Calculated properties

Q: What does r²SCAN+rVV10 give for C10H10BiBr5N2 (P-1)?
A: The me* is 7.60 mₑ.

Task: estimate the r²SCAN with spin–orbit coupling result for FePd6Au2 (C2/m).
Answer: magneto-crystalline anisotropy energy density K_MCA 0.15 MJ/m³, magnetocrystalline anisotropy (MCA) 0.13 meV per magnetic atom, anisotropy field Ba 0.85 T, dimensionless magnetic hardness (κ) 0.99, BH_max limit 37 kJ/m³ and net spin magnetization 0.43 T

Task: estimate the r²SCAN result for monoclinic SrAu9Zn3 (C2/m).
Answer: worst-axis ρ0λ 16.1 ×10⁻¹⁶ Ω m²

Task: estimate the r²SCAN result for tetragonal CaZn2Al2 (P4/nmm).
Answer: theoretical energy band gap 0.0 eV

Task: estimate the r²SCAN+rVV10 shifted to the HSE06 gap result for trigonal RbNaZrCl6 (P-31c).
Answer: direct optical absorption onset E_onset at 1 μm⁻¹ 5.22 eV, theoretical absorption onset relative to the band gap 0.03 eV, direct optical absorption onset E_onset at 10 μm⁻¹ 5.31 eV, optical absorption coefficient for vertical transitions at a wavelength of 589 nm 0.00 per μm and theoretical maximum power conversion efficiency of a 0.5 μm thick solar cell from direct absorption 0.0 %

Q: What does r²SCAN give for monoclinic HfO2 (C2/m)?
A: The energy above hull (E_hull) is 82 meV/atom, the E_coh per atom is 7.73 eV per atom, the ρ is 8.04 g/cm3 and the energy of formation including the spin-orbit interaction is -3.716 eV per atom.
Experiment gives HfO2 (phase not stated) a cohesive energy of 7.815 eV per atom (heats of formation), a density of 10.108 g/cm³ (X-ray diffraction) and a formation enthalpy of -271.5 kcal/mol (298 K).

Task: estimate the r²SCAN result for tetragonal VRhPtZn (P4mm).
Answer: interband part of Im ε(ω) at a photon energy of 0.5 eV 62, interband part of Im ε(ω) at a photon energy of 0.75 eV 57, interband part of Im ε(ω) at a photon energy of 1 eV 48, interband part of Im ε(ω) at a photon energy of 1.25 eV 49, interband part of Im ε(ω) at a photon energy of 1.5 eV 36 and interband part of Im ε(ω) at a photon energy of 2 eV 30

Task: estimate the HSE06 result for monoclinic CaGeP2 (C2/c).
Answer: theoretical Eg (direct) 1.54 eV and theoretical E_gap with SO coupling 1.54 eV

Q: What does r²SCAN give for trigonal Zr10Ga6N (P-31m)?
A: The 2p orbital population per N atom (occupied states) is 4.1 and the mean energy of the filled nitrogen 2p states measured from the Fermi level is -4.53 eV.

Task: estimate the HSE06 result for Na3LiZnRuO6 (C2).
Answer: theoretical Eg (direct) 0.63 eV

Task: estimate the r²SCAN+rVV10 result for orthorhombic Rb2AgCdCl5 (Cmc21).
Answer: 4p orbital population per Rb atom (occupied states) 6.0, barycentre of the filled part of the Rb 4p band referenced to the valence band edge Ev -9.50 eV, 4d orbital population per Ag atom (occupied states) 9.9, barycentre of the filled part of the Ag 4d band referenced to the valence band edge Ev -1.83 eV, 4d orbital population per Cd atom (occupied states) 10 and barycentre of the filled part of the Cd 4d band referenced to the valence band edge Ev -7.70 eV

Q: What does r²SCAN give for PtAu2In4 (P-1)?
A: The unscreened plasma frequency is 6.25 eV, the root-mean-square Fermi velocity is 9.68 ×10⁵ m/s, the ρ·λ is 12.8 ×10⁻¹⁶ Ω m², the lowest free-carrier plasma energy is 5.23 eV, the maximum plasma frequency is 7.12 eV and the ρλ product along the best axis is 10.4 ×10⁻¹⁶ Ω m².

Q: What does r²SCAN give for orthorhombic RbNa8Ga3P6 (Pnma)?
A: The mh* along b is 0.61 mₑ, the hole effective mass along [001] is 1.6 mₑ and the hole effective mass along [100] is 2.0 mₑ.

Task: estimate the r²SCAN result for triclinic Ba2V2O7 (P-1).
Answer: valence-band separation Ev1 − Ev2 0.06 eV

Q: What does r²SCAN give for BaPd2Si (R-3m)?
A: The 5p orbital population per Ba atom (occupied states) is 6.0, the mean energy of the filled barium 5p states measured from the Fermi level is -13.85 eV, the 4d orbital population per Pd atom (occupied states) is 9.4, the mean energy of the filled palladium 4d states measured from the Fermi level is -3.39 eV, the 3p orbital population per Si atom (occupied states) is 3.1 and the mean energy of the filled silicon 3p states measured from the Fermi level is -3.16 eV.

Q: What does r²SCAN+U give for monoclinic Ba2Cu(BO3)2 (C2/m)?
A: The Vzz at the Ba nucleus is 11.1 ×10²¹ V/m², the EFG asymmetry parameter η at the Ba site is 0.12, the abs(CQ) for Ba is 63.3 MHz, the Ba NQR frequency ν_NQR (highest line) is 31.7 MHz, the Vzz at the Cu nucleus is -6.05 ×10²¹ V/m² and the EFG asymmetry parameter η at the Cu site is 0.16.